Computed values

- B at the Σ9 (221)[1-10] symmetric tilt grain boundary in fcc Ir, 1.13 solute atoms per nm²: DFT-r2SCAN (remark: this method missed its lab check) segregation energy from its most stable site in bulk Ir (negative if bound) (most stable site) -1.74 eV